When C2H2 on Zn-precovered Rh(111) (15.9 Zn/nm²) (1.01 nm² cell) is calculated with rev-vdW-DF2, the shortest C-Zn distance (adsorbate C, surface Zn) is 2.02 Å, the C–H bond length in the adsorbate is 1.10 Å and the C-C bond length of the adsorbed species is 1.37 Å.
When CO on wurtzite ZnO(0001) hydroxylated with 5.6 bridging OH per square nanometre (coverage 0.92 per nm², intact) is calculated with r2SCAN+rVV10 (remark: the slab has an unscreened polarization field; a bond of the surface opens), the shortest adsorbate–surface C–Zn distance is 2.08 Å, the shortest adsorbate–surface O–Zn distance is 2.07 Å, the shortest adsorbate–surface C–O distance is 1.30 Å, the closest H···O hydrogen-bonding contact, surface O-H as donor is 2.06 Å and the largest change in C-O bond length on adsorption is 0.139 Å.